Relaxed structures from a DFT study of these cases:
- interstitial Cl in Fe (Im-3m); ferromagnetic
- a neutral Fe vacancy in Fe (Im-3m); ferromagnetic
- Cl trapped at a vacancy in Fe (Im-3m); ferromagnetic
- Cl migration by the interstitial mechanism in Fe (Im-3m); ferromagnetic

They can include metastable forms, forms that only their symmetry keeps from distorting, and reference structures, such as a clean host or a free molecule. Many lattices were held, and may come from another functional. Learned potentials proposed many of the starting structures, and made any amorphous part.

A supercell (1 Cl and 108 Fe atoms, net moment 245.2 μB), relaxed in RPBE:
109
Lattice="-8.5853 0 -8.5853 8.5853 -8.5853 0 -8.5853 -8.5853 0" pbc="T T T"
Fe -11.449 -11.45 -8.577
Fe -8.585 -11.452 -8.577
Fe -5.72 -11.45 -8.578
Fe -11.449 -8.585 -8.577
Fe -8.585 -8.585 -8.571
Fe -5.72 -8.585 -8.577
Fe -11.45 -5.719 -8.578
Fe -8.585 -5.718 -8.577
Fe -5.72 -5.719 -8.578
Fe -7.067 -15.656 -7.154
Fe -10.014 -12.873 -7.154
Fe -7.156 -12.873 -7.154
Fe -4.292 -12.878 -7.154
Fe -1.516 -10.098 -7.153
Fe -12.87 -10.014 -7.154
Fe -10.016 -10.018 -7.154
Fe -7.154 -10.018 -7.154
Fe -4.3 -10.014 -7.154
Cl 0.003 -8.585 -7.155
Fe -12.87 -7.156 -7.154
Fe -10.016 -7.152 -7.154
Fe -7.154 -7.152 -7.154
Fe -4.3 -7.156 -7.154
Fe -1.516 -7.072 -7.154
Fe -10.014 -4.297 -7.154
Fe -7.156 -4.297 -7.154
Fe -4.292 -4.292 -7.154
Fe -7.067 -1.514 -7.154
Fe -5.706 -14.293 -5.715
Fe -8.585 -11.452 -5.731
Fe -5.72 -11.451 -5.73
Fe -2.878 -11.462 -5.715
Fe 0.001 -11.464 -5.684
Fe -11.449 -8.585 -5.731
Fe -8.585 -8.585 -5.736
Fe -5.721 -8.585 -5.731
Fe -2.882 -8.585 -5.684
Fe 2.883 -8.585 -5.684
Fe -11.45 -5.719 -5.73
Fe -8.585 -5.718 -5.731
Fe -5.72 -5.719 -5.73
Fe -2.878 -5.707 -5.715
Fe 0.001 -5.706 -5.684
Fe -5.706 -2.877 -5.715
Fe -2.864 -2.865 -5.73
Fe 0 -8.583 -5.157
Fe -4.287 -15.731 -4.29
Fe -7.146 -12.874 -4.289
Fe -4.292 -12.877 -4.293
Fe -1.438 -12.881 -4.289
Fe -10.026 -10.028 -4.322
Fe -7.143 -10.028 -4.322
Fe -4.297 -10.024 -4.29
Fe -10.026 -7.142 -4.322
Fe -7.143 -7.142 -4.322
Fe -4.297 -7.146 -4.29
Fe -7.146 -4.296 -4.289
Fe -4.292 -4.292 -4.293
Fe -1.438 -4.289 -4.289
Fe -4.287 -1.438 -4.29
Fe -1.491 -10.076 -4.196
Fe 1.493 -10.076 -4.196
Fe -1.492 -7.093 -4.196
Fe 1.494 -7.093 -4.196
Fe -8.585 -8.585 -2.968
Fe -2.881 -14.289 -2.884
Fe -8.585 -11.461 -2.895
Fe -5.703 -11.466 -2.884
Fe -11.461 -8.585 -2.894
Fe -5.709 -8.585 -2.895
Fe -8.585 -5.709 -2.895
Fe -5.703 -5.704 -2.884
Fe -2.881 -2.881 -2.884
Fe -5.703 -14.289 -2.839
Fe -2.881 -11.466 -2.839
Fe 0.001 -11.461 -2.827
Fe -2.876 -8.585 -2.828
Fe 0.001 -8.585 -2.755
Fe 2.877 -8.585 -2.828
Fe -2.881 -5.703 -2.839
Fe 0.001 -5.709 -2.827
Fe -5.704 -2.881 -2.839
Fe -1.492 -15.678 -1.526
Fe -7.092 -10.077 -1.526
Fe -7.092 -7.093 -1.526
Fe -1.492 -1.491 -1.526
Fe -4.292 -12.878 -1.429
Fe -1.438 -12.874 -1.433
Fe 1.44 -12.874 -1.433
Fe -4.287 -10.024 -1.433
Fe -1.441 -10.028 -1.4
Fe 1.442 -10.028 -1.4
Fe 4.289 -10.024 -1.433
Fe -4.288 -7.146 -1.433
Fe -1.441 -7.142 -1.4
Fe 1.442 -7.142 -1.4
Fe 4.289 -7.146 -1.433
Fe -4.292 -4.292 -1.429
Fe -1.439 -4.296 -1.433
Fe 1.44 -4.296 -1.433
Fe -8.586 -8.585 -0.567
Fe -2.878 -14.293 -0.007
Fe 0.001 -14.291 -0.038
Fe -5.706 -11.462 -0.007
Fe -5.703 -8.585 -0.038
Fe 5.704 -8.585 -0.038
Fe -5.706 -5.707 -0.007
Fe -2.878 -2.877 -0.007
Fe 0.001 -2.879 -0.038

A supercell (1 Cl and 108 Fe atoms, net moment 243.3 μB), relaxed in RPBE:
109
Lattice="-8.5853 0 -8.5853 8.5853 -8.5853 0 -8.5853 -8.5853 0" pbc="T T T"
Fe -8.585 -2.915 -8.583
Cl -8.534 -15.575 -7.845
Fe -4.275 -12.874 -7.152
Fe -7.117 -12.828 -7.154
Fe -10.015 -10.001 -7.151
Fe -7.158 -10.002 -7.152
Fe -10.003 -7.154 -7.15
Fe -7.167 -7.154 -7.151
Fe -4.362 -7.158 -7.151
Fe -10.016 -4.303 -7.15
Fe -7.156 -4.303 -7.15
Fe -4.312 -4.288 -7.152
Fe -10.066 -12.817 -7.147
Fe -1.476 -10.068 -7.133
Fe -12.849 -10.034 -7.147
Fe -4.319 -10.029 -7.149
Fe -12.798 -7.163 -7.144
Fe -7.11 -1.483 -7.132
Fe -6.727 -15.854 -7.006
Fe -1.802 -7.233 -7.048
Fe -8.585 -14.312 -5.742
Fe -5.652 -14.276 -5.684
Fe -2.879 -11.456 -5.715
Fe -8.585 -11.44 -5.728
Fe -5.728 -11.446 -5.717
Fe -11.421 -8.592 -5.707
Fe -8.586 -8.583 -5.714
Fe -5.749 -8.586 -5.713
Fe -2.947 -8.637 -5.671
Fe 0.002 -8.615 -5.716
Fe -11.427 -5.721 -5.711
Fe -8.586 -5.723 -5.716
Fe -5.743 -5.723 -5.713
Fe -2.926 -5.695 -5.691
Fe -8.585 -2.871 -5.722
Fe -5.707 -2.877 -5.709
Fe -2.86 -2.861 -5.711
Fe -5.618 -0.08 -5.643
Fe -4.259 -15.743 -4.272
Fe -7.158 -12.892 -4.304
Fe -4.284 -12.87 -4.284
Fe -1.436 -12.865 -4.297
Fe -10.006 -10.027 -4.285
Fe -7.163 -10.024 -4.288
Fe -4.332 -10.028 -4.277
Fe -1.441 -10.011 -4.301
Fe 1.439 -10.019 -4.293
Fe -10.004 -7.153 -4.279
Fe -7.169 -7.152 -4.279
Fe -4.324 -7.156 -4.277
Fe -1.449 -7.16 -4.299
Fe 1.454 -7.165 -4.295
Fe -7.154 -4.284 -4.293
Fe -4.304 -4.293 -4.28
Fe -1.428 -4.307 -4.303
Fe -4.25 -1.457 -4.261
Fe -5.719 -14.313 -2.865
Fe -2.864 -14.305 -2.862
Fe -0.006 -14.28 -2.868
Fe -5.731 -11.467 -2.873
Fe -2.894 -11.413 -2.895
Fe -0.002 -11.413 -2.885
Fe -5.739 -8.586 -2.85
Fe -2.877 -8.581 -2.866
Fe 0 -8.576 -2.876
Fe 2.877 -8.587 -2.859
Fe -5.729 -5.723 -2.856
Fe -2.867 -5.729 -2.864
Fe 0.001 -5.738 -2.876
Fe -2.857 -2.889 -2.868
Fe 0 -2.889 -2.874
Fe -5.7 -2.842 -2.881
Fe -8.586 -8.595 -2.849
Fe -2.847 -0.005 -2.848
Fe -1.517 -12.772 -1.517
Fe 1.493 -12.787 -1.497
Fe -7.13 -10.073 -1.457
Fe -1.439 -9.992 -1.451
Fe -1.456 -1.49 -1.457
Fe -1.447 -15.732 -1.426
Fe -4.307 -12.87 -1.445
Fe -4.29 -10.024 -1.447
Fe 1.436 -9.994 -1.448
Fe 4.289 -10.028 -1.441
Fe -4.284 -7.153 -1.429
Fe -1.429 -7.155 -1.44
Fe 1.429 -7.155 -1.44
Fe 4.284 -7.153 -1.43
Fe -7.148 -7.148 -1.418
Fe -4.285 -4.292 -1.439
Fe -1.428 -4.313 -1.439
Fe 1.428 -4.311 -1.441
Fe -0.047 -13.829 -0.206
Fe -0.015 -0.303 -0.051
Fe -2.909 -14.272 -0.015
Fe -2.877 -11.421 -0.009
Fe -0.003 -11.354 -0.02
Fe 2.871 -11.425 -0.006
Fe -5.655 -8.643 -0.022
Fe -2.847 -8.586 -0.006
Fe 0 -8.572 -0.006
Fe 2.848 -8.585 -0.005
Fe 5.663 -8.635 -0.021
Fe -5.679 -5.693 -0.006
Fe -2.847 -5.725 -0.003
Fe 0 -5.732 -0.004
Fe 2.847 -5.724 -0.004
Fe -2.87 -2.884 -0.004
Fe 2.869 -2.883 -0.005

A supercell (1 Cl and 107 Fe atoms, net moment 245.1 μB), relaxed in RPBE:
108
Lattice="-8.5853 0 -8.5853 8.5853 -8.5853 0 -8.5853 -8.5853 0" pbc="T T T"
Cl -0.015 -8.632 -8.551
Fe -4.293 -12.879 -7.15
Fe -10.014 -10.016 -7.154
Fe -7.157 -10.017 -7.154
Fe -10.014 -7.155 -7.154
Fe -7.157 -7.155 -7.154
Fe -4.293 -4.293 -7.15
Fe -7.128 -15.716 -7.133
Fe -10.02 -12.868 -7.15
Fe -7.15 -12.868 -7.149
Fe -12.865 -10.021 -7.149
Fe -4.307 -10.022 -7.149
Fe -1.462 -10.041 -7.129
Fe -12.866 -7.15 -7.149
Fe -4.306 -7.149 -7.149
Fe -1.458 -7.129 -7.133
Fe -10.021 -4.305 -7.149
Fe -7.15 -4.304 -7.149
Fe -7.124 -1.455 -7.13
Fe -5.719 -14.305 -5.719
Fe -2.863 -14.307 -5.721
Fe -2.865 -11.45 -5.72
Fe -8.585 -11.447 -5.723
Fe -5.722 -11.449 -5.721
Fe -11.445 -8.585 -5.724
Fe -8.585 -8.585 -5.725
Fe -5.725 -8.585 -5.723
Fe -2.866 -8.585 -5.721
Fe 0 -8.584 -5.666
Fe -8.585 -5.724 -5.722
Fe -5.722 -5.722 -5.722
Fe -2.866 -5.719 -5.719
Fe 0 -5.722 -5.722
Fe -8.585 -2.864 -5.721
Fe -5.72 -2.866 -5.72
Fe -2.863 -2.864 -5.722
Fe -5.72 0 -5.722
Fe -4.293 -15.736 -4.293
Fe -7.152 -12.878 -4.293
Fe -4.293 -12.878 -4.293
Fe -1.433 -12.878 -4.292
Fe -10.021 -10.021 -4.303
Fe -7.15 -10.022 -4.303
Fe -4.293 -10.02 -4.292
Fe -1.435 -10.022 -4.28
Fe 1.435 -10.021 -4.282
Fe -10.021 -7.15 -4.303
Fe -4.293 -7.15 -4.292
Fe -7.15 -7.149 -4.303
Fe -1.435 -7.149 -4.281
Fe 1.435 -7.15 -4.283
Fe -7.152 -4.293 -4.292
Fe -4.293 -4.293 -4.293
Fe -1.433 -4.293 -4.293
Fe -4.293 -1.435 -4.293
Fe -5.722 -14.307 -2.863
Fe -2.866 -14.304 -2.867
Fe -5.719 -11.451 -2.866
Fe -2.863 -11.449 -2.863
Fe 0 -11.448 -2.862
Fe -8.586 -8.585 -2.917
Fe -5.72 -8.585 -2.863
Fe -2.86 -8.585 -2.861
Fe 0 -8.586 -2.859
Fe 2.86 -8.585 -2.862
Fe 5.72 -8.585 -2.863
Fe -8.585 -5.724 -2.862
Fe -5.72 -5.719 -2.866
Fe -2.862 -5.722 -2.864
Fe 0 -5.723 -2.862
Fe -5.723 -2.864 -2.864
Fe -2.866 -2.866 -2.866
Fe 0.001 -2.863 -2.863
Fe -1.457 -15.717 -1.454
Fe -7.126 -10.039 -1.455
Fe -7.128 -7.132 -1.452
Fe -1.46 -1.455 -1.459
Fe -4.293 -12.878 -1.435
Fe -1.435 -12.868 -1.436
Fe 1.435 -12.868 -1.435
Fe -4.279 -10.022 -1.436
Fe -1.428 -10.017 -1.43
Fe 1.428 -10.016 -1.431
Fe 4.279 -10.021 -1.437
Fe -1.428 -7.155 -1.43
Fe 1.428 -7.155 -1.431
Fe -4.28 -7.15 -1.435
Fe 4.28 -7.15 -1.436
Fe -4.293 -4.293 -1.435
Fe -1.435 -4.304 -1.436
Fe 1.435 -4.304 -1.436
Fe 0.001 -14.253 -0.001
Fe -2.86 -11.447 0
Fe 0 -11.445 0
Fe 2.859 -11.447 0
Fe -5.66 -8.585 0
Fe -2.857 -8.586 0.001
Fe 0 -8.586 0
Fe 2.856 -8.586 0.001
Fe 5.659 -8.585 -0.001
Fe -5.721 -5.722 0
Fe -2.86 -5.724 0
Fe 0 -5.726 0
Fe 2.86 -5.724 0
Fe 5.721 -5.722 -0.001
Fe -2.866 -2.865 0
Fe 0 -2.919 -0.001
Fe 2.865 -2.864 0
